formula; system; theory; length of the breaking Rh-C bond in the transition state [Å]; absolute value of the transition-state imaginary frequency, frozen slab [cm^-1]; net adsorbate charge at the transition state from Bader analysis [e]; ZPE correction to the forward barrier [eV]
the reaction Rh(cyclo[CH2CH2CHCHCH2CHCHCH])(acac)* → Rh(acac)* + cyclo[CH2CH2CHCHCH2CHCHCH]* on Rh(211); acac: acetylacetonate; rev-vdW-DF2; 2.54; 44; -0.50; -0.02